Simulation summary

We ran r2SCAN on HSE06 geometries on an Al-on-Si substitution adjacent to a F interstitial defect in 4H-silicon carbide [P6_3mc, hexagonal] (4H polytype, charge -1, spin 1/2, on the hexagonal site of Si, about C1 symmetry, nucleus: F with 1 Al at 1.77 Å and 1 Si at 1.83 Å, part of the defect, 2.21 Å from the atom with the most spin) (remark: this charge is never the stable one; in a test radical the isotropic part was over 25% off the all-electron value) and found that its a_iso(¹⁹F) is 205 MHz and its anisotropic hf coupling A_aniso of ¹⁹F (A∥ = A_iso + 2A_aniso) is 127 MHz.
When a F-on-O substitution adjacent to a N-on-O substitution in cubic yttrium oxide [Ia-3, cubic] (charge -1, spin 1/2, about C1 symmetry, nucleus: F with 4 Y at 2.30 to 2.46 Å, part of the defect, 2.32 Å from the atom with the most spin) is calculated with DD-PBE0 on HSE06 geometries (remark: this charge is never the stable one), the a_iso(¹⁹F) is 226 MHz, the anisotropic hf coupling A_aniso of ¹⁹F (A∥ = A_iso + 2A_aniso) is 29.7 MHz and the site spin magnetisation (Voronoi-cell integration) is 0.097 electrons.
We ran HSE on a F-on-O substitution adjacent to a F-on-O substitution in rutile titanium dioxide [P4_2/mnm, tetragonal] (charge +1, spin 1/2, about C1 symmetry, nucleus: F with 3 Ti at 2.12 to 2.14 Å, part of the defect, 4.06 Å from the atom with the most spin) (remark: this charge is never the stable one; in a test radical the isotropic part was over 25% off the all-electron value) and found that its a_iso(¹⁹F) is -0.01 MHz and its anisotropic hf coupling A_aniso of ¹⁹F (A∥ = A_iso + 2A_aniso) is 0.83 MHz.
When a F-on-O substitution adjacent to an In-on-Sn substitution in rutile tin dioxide (charge +1, spin 1/2, about Cs symmetry, nucleus: F with 2 Sn at 2.16 to 2.17 Å and 1 In at 2.32 Å, part of the defect, 3.33 Å from the atom with the most spin) is calculated with PBEsol on HSE06 geometries (remark: in a test radical the isotropic part was over 25% off the all-electron value), the a_iso(¹⁹F) is -4.02 MHz and the anisotropic hf coupling A_aniso of ¹⁹F (A∥ = A_iso + 2A_aniso) is -0.05 MHz.
When F on O's site next to Zr on Si's site in alpha-quartz SiO2 [P3221] (charge 0, spin 1/2, about C1 symmetry, nucleus: F with 1 Si at 1.69 Å and 1 Zr at 2.24 Å, part of the defect, 2.24 Å from the atom with the most spin) is calculated with DD-PBE0 on HSE06 geometries (remark: this charge is never the stable one), the a_iso(¹⁹F) is 528 MHz, the anisotropic hf coupling A_aniso of ¹⁹F (A∥ = A_iso + 2A_aniso) is 122 MHz and the site spin magnetisation (Voronoi-cell integration) is 0.105 electrons.
We ran DD-PBE0 on HSE06 geometries on a F-on-O substitution adjacent to a W-on-Hf substitution in HZO [Pc, monoclinic] (polar orthorhombic phase, Hf and Zr in alternate (001) planes, charge -1, spin 1, on the O site with 2 Hf and 1 Zr at a mean 2.11 Å, about C1 symmetry, nucleus: F with 1 Zr at 2.29 Å, 1 Hf at 2.30 Å, 1 W at 2.32 Å and 2 O at 2.52 to 2.58 Å, part of the defect, 2.32 Å from the atom with the most spin) and found that its a_iso(¹⁹F) is 40.0 MHz, its anisotropic hf coupling A_aniso of ¹⁹F (A∥ = A_iso + 2A_aniso) is 7.35 MHz and its site spin magnetisation (Voronoi-cell integration) is 0.044 electrons.
We ran HSE on a Mo-on-In substitution adjacent to a F interstitial defect in cubic indium oxide (charge 0, spin 1, on the In site with 6 O at a mean 2.19 Å, about C1 symmetry, nucleus: F with 1 Mo at 2.07 Å, 2 In at 2.23 to 2.31 Å and 2 O at 2.33 to 2.37 Å, part of the defect, 2.07 Å from the atom with the most spin) (remark: in a test radical the isotropic part was over 25% off the all-electron value) and found that its a_iso(¹⁹F) is 4.79 MHz and its anisotropic hf coupling A_aniso of ¹⁹F (A∥ = A_iso + 2A_aniso) is 12.7 MHz.
We ran HSE on Ca on Al's site next to F on O's site in alpha-Al2O3 [R-3c] (charge +2, spin 1, about C1 symmetry, nucleus: F with 2 Al at 1.84 to 2.01 Å and 1 Ca at 2.10 Å, part of the defect, 5.7 Å from the atom with the most spin) (remark: in a test radical the isotropic part was over 25% off the all-electron value) and found that its a_iso(¹⁹F) is -0.65 MHz and its anisotropic hf coupling A_aniso of ¹⁹F (A∥ = A_iso + 2A_aniso) is 0.60 MHz.